DFT results

## Ti3Mn (Cmmm)
r2SCAN meta-GGA results
density of states within about 0.2 eV of the Fermi level: 1.365 states/eV per atom
mean Fermi velocity: 2.303 10⁵ m/s